Calculated properties

Crystal; Space group; Case; Method; Remark; Result
Mo; Im-3m, No. 229; step along the [01-1] direction, of the type produced by an offcut toward (111), on the (211)-oriented surface, obtained from the unreconstructed stepped (433) surface with single-layer steps and 6.3 Å terraces; RPBE on rescaled PBEsol geometries; "the same calculation in r2SCAN+rVV10 missed its lab check; depends on the convention for the terraces' area, here their perpendicular projection"; "step formation energy per period 268 meV; step formation energy per length 59.6 meV/Å"
NiSi2; -; open ledge with line direction [11-2] on the (111)-oriented surface, CaF2-type, no reconstruction, vicinal (132) with 7.6 Å wide terraces ending in a complete Si-Ni-Si trilayer, step one trilayer high, 2nd-lowest-energy edge (PBEsol, mid-range μ), minimum edge CN = 5 on Si, +1 Si per period vs. bulk plus terraces; LDA on rescaled PBEsol geometries; the same calculation in r2SCAN+rVV10 missed its lab check; "step formation energy per period (chemical potentials midway between the pure elements' limits) 1272 meV; step formation energy per length (chemical potentials midway between the pure elements' limits) 193.7 meV/Å; step formation energy per period (Ni-rich, at pure Ni's chemical potential) 1617 meV; step formation energy per period (Si-rich, at pure Si's chemical potential) 927 meV"
NiAl; Pm-3m; step along [001] on the (110) surface, unreconstructed, one layer high, from the vicinal (320) surface with terraces 10.1 Å wide, second lowest-energy edge termination in PBEsol at midway chemical potentials, whose least coordinated atom is Ni with 8 neighbours, with 0.5 fewer Al atoms per period than the crystal and its terraces would have; r2SCAN+rVV10 on rescaled PBEsol geometries; this method missed its lab check; "step formation energy per period (chemical potentials midway between the pure elements' limits) 980 meV; step formation energy per length (chemical potentials midway between the pure elements' limits) 343.0 meV/Å; step formation energy per period (Ni-rich, at pure Ni's chemical potential) 636 meV; step formation energy per period (Al-rich, at pure Al's chemical potential) 1324 meV"
WSi2; -; ledge along [1-10] on the (110)-oriented surface, C11b structure, unreconstructed, one layer high, from the vicinal (2 2 -1) surface with terraces 15.6 Å wide, lowest-energy edge termination in PBEsol at midway chemical potentials, whose least coordinated atom is Si with 5 neighbours, with 1 more Si atom per period than the crystal and its terraces would have; LDA on rescaled PBEsol geometries; "the same calculation in r2SCAN+rVV10 missed its lab check; not converged with the slab's thickness or the k-mesh; the unreconstructed terrace may be unstable against steps"; "step formation energy per period (chemical potentials midway between the pure elements' limits) -78 meV; step formation energy per length (chemical potentials midway between the pure elements' limits) -17.2 meV/Å; step formation energy per period (W-rich, at pure W's chemical potential) 246 meV; step formation energy per period (Si-rich, at pure Si's chemical potential) -402 meV"
CoSi2; -; B step (close-packed, with a triangular microfacet) on the (111) surface, fluorite structure, unreconstructed, terrace ending in a whole Si-Co-Si layer, one layer high, from the vicinal (221) surface with terraces 10.8 Å wide, second lowest-energy edge termination in PBEsol at midway chemical potentials, whose least coordinated atom is Si with 4 neighbours, with 1 more Si atom per period than the crystal and its terraces would have; r2SCAN+rVV10 on rescaled PBEsol geometries; this method missed its lab check; "step formation energy per period (chemical potentials midway between the pure elements' limits) 1155 meV; step formation energy per length (chemical potentials midway between the pure elements' limits) 307.7 meV/Å; step formation energy per period (Co-rich, at pure Co's chemical potential) 1479 meV; step formation energy per period (Si-rich, at pure Si's chemical potential) 830 meV"
TiN; Fm-3m, No. 225; ledge along [011] on the (100)-oriented surface, vicinal (3 -1 1), terrace width = 4.5 Å, step height = 1 layer, unreconstructed, minimum-energy edge termination (PBEsol, midpoint μ), CN_min = 3 (N), N excess vs bulk + terraces = 0.5 atoms/period; LDA on rescaled PBEsol geometries; the same calculation in r2SCAN+rVV10 missed its lab check; "step formation energy per period (chemical potentials midway between the pure elements' limits) 1254 meV; step formation energy per length (chemical potentials midway between the pure elements' limits) 424.2 meV/Å; step formation energy per period (Ti-rich, at pure Ti's chemical potential) 2343 meV; step formation energy per period (N-rich, at pure N's chemical potential) 165 meV"
MoSi2; -; ledge along [1-11] on the (110)-oriented surface, C11b structure, unreconstructed, one layer high, from the vicinal (4 3 -1) surface with terraces 13.7 Å wide, second lowest-energy edge termination in PBEsol at midway chemical potentials, whose least coordinated atom is Si with 5 neighbours, with 1 more Si atom per period than the crystal and its terraces would have; DFT (PBEsol); the same calculation in r2SCAN+rVV10 missed its lab check; "step formation energy per period (chemical potentials midway between the pure elements' limits) 759 meV; step formation energy per length (chemical potentials midway between the pure elements' limits) 168.1 meV/Å; step formation energy per period (Mo-rich, at pure Mo's chemical potential) 1211 meV; step formation energy per period (Si-rich, at pure Si's chemical potential) 307 meV"
Al3Sc; -; densely packed, square-faceted A step on the (111) facet, L12 structure, unreconstructed, one layer high, from the vicinal (223) surface with terraces 11.6 Å wide, second lowest-energy edge termination in PBEsol at midway chemical potentials, whose least coordinated atom is Al with 7 neighbours, with 0.33 fewer Sc atoms per period than the crystal and its terraces would have; r2SCAN+rVV10 on rescaled PBEsol geometries; this method missed its lab check; "step formation energy per period (chemical potentials midway between the pure elements' limits) 849 meV; step formation energy per length (chemical potentials midway between the pure elements' limits) 147.2 meV/Å; step formation energy per period (Al-rich, at pure Al's chemical potential) 524 meV; step formation energy per period (Sc-rich, at pure Sc's chemical potential) 1175 meV"
Ru; P6_3/mmc, No. 194; alternating A- and B-type close-packed steps on the (0001) surface, stepped (0 1 -1 12) face without reconstruction, monolayer steps, 14.0 Å terrace width, two alternating step edges averaged; RPBE on rescaled PBEsol geometries; "the same calculation in r2SCAN+rVV10 missed its lab check; not converged with the slab's thickness or the k-mesh"; "step formation energy per period 509 meV; step formation energy per length 186.6 meV/Å"
RuAl; Pm-3m, No. 221; ledge along [001] on the (110)-oriented surface, 1 ML step without reconstruction, from vicinal (320) (w_terrace = 10.5 Å), 2nd most stable step-edge termination at mid-range μ in PBEsol, CN_min = 8 (Ru), ΔN_Al = −0.5 per period referenced to bulk and terraces; RPBE on rescaled PBEsol geometries; "the same calculation in r2SCAN+rVV10 missed its lab check; the unreconstructed terrace may be unstable against steps"; "step formation energy per period (chemical potentials midway between the pure elements' limits) 1143 meV; step formation energy per length (chemical potentials midway between the pure elements' limits) 378.5 meV/Å; step formation energy per period (Ru-rich, at pure Ru's chemical potential) 828 meV; step formation energy per period (Al-rich, at pure Al's chemical potential) 1458 meV"
Ir; Fm-3m, No. 225; B-steps, running along a close-packed direction with triangular microfacets, on the (111) surface, obtained from the unreconstructed stepped (221) surface with single-layer steps and 7.8 Å terraces; LDA on rescaled PBEsol geometries; the same calculation in r2SCAN+rVV10 missed its lab check; "step formation energy per period 687 meV; step formation energy per length 253.9 meV/Å"
Ti; P6_3/mmc, No. 194; open ledge with line direction [1-100] on the (0001)-oriented surface, stepped (11-24) face without reconstruction, monolayer steps, 2.9 Å terrace width, two alternating step edges averaged; RPBE on rescaled PBEsol geometries; the same calculation in r2SCAN+rVV10 missed its lab check; "step formation energy per period 579 meV; step formation energy per length 112.8 meV/Å"